Simulation summary

ZrAgGe2 (P4/nmm) was studied in PBEsol, where its average volume per atom equals 18 Å³/atom. Within BEEF-vdW, Sn2TiTe6 (P-3m1) is found to have an average volume per atom of 33 Å³/atom.